First-principles data

LiSbO2 (space group #99); PBE+D3(BJ); lowest Γ-point phonon frequency excluding acoustic modes (imaginary reported as negative) 250.8 cm⁻¹; one-third of the trace of the high-frequency dielectric tensor 5.718; long-wavelength index of refraction (isotropic average) 2.391
YLuTa2O8 (space group #5); MACE-MPA-0 (machine-learned potential); polycrystalline shear modulus in the Voigt-Reuss-Hill approximation 71.07 GPa; E_Hill 185.3 GPa; Poisson's ratio from the Hill-averaged bulk and shear moduli 0.304; longitudinal wave velocity of the polycrystalline aggregate 5.460 km s⁻¹; transverse wave speed c_T in a polycrystalline solid 2.898 km s⁻¹; elastic Debye temperature θ_D 417.4 K
Cd2TiSiO6 (space group #225); MACE-MPA-0+D3(BJ) (machine-learned potential); longitudinal wave velocity of the polycrystalline aggregate 7.236 km s⁻¹; transverse wave speed c_T in a polycrystalline solid 3.917 km s⁻¹; elastic Debye temperature θ_D 598.7 K
α-platinic oxide (space group #164), (0001) biaxial strain, ε = +2.4%; PBE+D3(BJ); strain component in the direction normal to (0001) -2.855 %
TmPr4Fe10As10 (space group #87); GGA-PBE; cell length a 8.956 Å; c 10.36 Å
Si5C3 (space group #6), +1% uniaxial strain parallel to [100]; GGA-PBEsol; atomic volume 12.7 Å³ per atom
In2GaP3 (space group P3m1); SCAN (remark: doubtful: it includes the strain energy of another functional's geometry); enthalpy of formation -0.34 eV atom⁻¹
Ge2SbAlSe5 (space group #156); DFT-LDA; enthalpy of formation -0.39 eV atom⁻¹
AgAl5Se8 (space group #216), (001) biaxial strain, ε = -4.5%; GGA-PBE; atomic volume 24.1 Å³ per atom
Cu6S3SeTe2 (space group #156); GGA-PBE; D(E) averaged from about 0.4 eV below to about 0.4 eV above E_F 0.755 states/eV per atom
Ti2NbMoN4 (space group #156), +0.5% uniaxial strain parallel to [1-100]; GGA-PBE; atomic volume 10.2 Å³ per atom
TaNbO5 (space group #31), (001) biaxial strain, ε = +3%; DFT-LDA; atomic volume 14.1 Å³ per atom